DFT results

With GGA-PBEsol, we obtain for Ag1 Au1 Br10 K4 (P4mm) (remark: doubtful: the gap is so narrow that the bands may be inverted) a hole mass (harmonic mean over directions) of 0.261 m_e.
With optB88-vdW, we obtain for tin on the gallium site (14-fold site) in Co4 Cr1 Ga3 (P4/mmm) (16.7% Sn doping) (remark: doubtful: the average over energy may be far from the value at the Fermi level itself, and can even change the other way) a spin polarisation near the Fermi level of 38.28 %.
With rMS-RPBEl, we obtain for Co1 Fe2 Mn1 Pt2 (P4mm) a calculated band gap of 0.00 eV.
With DD-r2SCANH, we obtain for neutral hydrogen in an interstitial position in ordered Cd0.2Zn0.8S0.2Se0.8 (I-4m2) (simulation box of 30 atoms) a calculated widest gap near the Fermi level of 1.510 eV, a net spin moment of the cell of 1 μB and a largest spin moment on one atom of 0.122 μB.